Sn3PbSeS3 (#123) / DFT-LDA (remark: doubtful: the cell and its end members may not have kept one structure) / energy of mixing from Pb4SeS3 and Sn4SeS3 in the Pm-3m structure: 4.752 meV/atom